{"formula": "a-SiO2 terminated by OH at an areal density of 4.1 nm⁻²", "case": "band of the O-H stretch of weakly hydrogen-bonded OH bonded to Si (one mode per cell) at the reacting site after the step O-H* + SiMe3Cl → O-SiMe3* + HCl, cell covering 1.5 square nanometres", "xc": "rev-vdW-DF2", "remark": "not checked against measurements; one small patch, and a learned potential made the glass; the product may have lower forms", "I_IR per cell (E ⊥ surface) [km/mol]": 7.0}
{"formula": "a-Ta2O5 with an OH site density of 4.7 sites/nm²", "case": "reaction O-H* + HfCp(NMe2)3 → O-Hf(C5H5)(NMe2)2* + HNMe2 (HfCp(NMe2)3 = (cyclopentadienyl)tris(dimethylamido)hafnium), 1.27 nm² supercell, gas pressure 10 Pa", "xc": "transition-state theory on rev-vdW-DF2//r2SCAN+rVV10", "remark": "this method missed its lab check on sticking probabilities; an upper limit; no saddle was found; one patch of a glass that a learned potential made; the slab has a lower form", "log10 of the reactive sticking probability at 250 °C": 0.0}